compound; space group; system; theory; remark; electron band mass [mₑ]
Ag₃PS₄; Pmn2₁, No. 31; -1.2% uniaxial strain along [010]; GGA-PBEsol; -; 0.20
Ba2SrTi3O9; Cm; +4.5% shear strain between [001] and [100]; GGA-PBEsol; -; 0.80
POF; P2₁, No. 4; +3.6% uniaxial strain along [001], other dimensions held; rVV10; doubtful; 1.63
ordered Ga₀.₈Al₀.₂Sb; Cm, No. 8; -; TPSS; doubtful: the gap is so narrow that the bands may be inverted; 0.02
HfPt₂Se₆; C2/m, No. 12; -; r2SCAN+rVV10; -; 0.61
LiAg₂TaSe₄; I-4, No. 82; -; GGA-PBEsol; doubtful; 0.78
Cs2Ca2PAs; P4mm; -; AM05; -; 0.33
C₁₀H₂₂Cl₄Se₂Sn; C2/c, No. 15; at 1 GPa; rVV10; doubtful; 3.70
In₂AlPAs₂; P3m1, No. 156; -; SCAN; -; 0.06
Mg₂Ti₂Ir₂InAl; P-4m2, No. 115; +0.5% biaxial strain in the (001) plane; r²SCAN; doubtful; 2.19
KTlIn2ICl3; Pm; -; LDA; -; 0.63
YIn₃B₄O₁₂; R32, No. 155; at 16 GPa; GGA-PBEsol; -; 0.51
rutile GeO₂; -; -; WC; -; 0.23
ordered Sn₀.₁₂₅Ge₀.₁₂₅Si₀.₇₅; I-4, No. 82; -; r2SCAN-L; -; 0.29
C₅H₄N₂O₃S₂; P-1, No. 2; -; r2SCAN+D3(BJ); -; 2.33
CsFeF₆; R-3m, No. 166; -; GGA-PBEsol; doubtful: two programs disagree under PBEsol; 5.07
Ag2CdSiS2Se2; C2; -0.8% biaxial strain in the (001) plane; mBJ; -; 0.24
cubic CsPbBr3; Pm-3m; +1% uniaxial strain along [110]; SCAN; -; 0.22
Ba₂Sc₃GaO₈; P3, No. 143; -; LDA+U; -; 0.48
SrP₂PtO₆; R-3m, No. 166; -; r²SCAN; doubtful; 0.89
PbAu2SiSe4; I222; -; r²SCAN; -; 0.45
La₂Zr₂O₇ pyrochlore; -; +2.4% biaxial strain in the (111) plane, other dimensions held; GGA-PBEsol; -; 0.97
LiNb13O33; C2/m; +2.25% shear strain between [100] and [010]; BEEF-vdW; doubtful: the cells may differ in a second way, such as a distortion that only some of them made, so their differences needn't come from the stated change; 0.88
CdSiO3; P21/c; +2% uniaxial strain along [010]; GGA-PBEsol; -; 0.37